Computed values

With HSE06, we obtain for Cu4Dy2K2S9Sc2 [C2/m, monoclinic] a bulk modulus in HSE06 of 61 GPa, a shear modulus in HSE06 of 36 GPa and a Young's modulus in HSE06 of 91 GPa.
In the lab, Al2SiO4F2 (Pnma) shows a bulk modulus of 170.1 GPa (topaz, single crystal, 293 K, Reuss value from single-crystal elastic constants) and a Young's modulus of 300 GPa (topaz). Calculations on Al2SiO4F2 [Pnma] with HSE06 yield a bulk modulus in HSE06 of 163 GPa, a shear modulus in HSE06 of 114 GPa and a Young's modulus in HSE06 of 278 GPa.
With HSE06, we obtain for CoO6Sc3 [R-3, rhombohedral] a bulk modulus in HSE06 of 199 GPa, a shear modulus in HSE06 of 93 GPa and a Young's modulus in HSE06 of 241 GPa.
With HSE06, we obtain for ordered Ga0.5Al0.5N [Pna21, orthorhombic] a bulk modulus in HSE06 of 206 GPa, a shear modulus in HSE06 of 123 GPa and a Young's modulus in HSE06 of 308 GPa.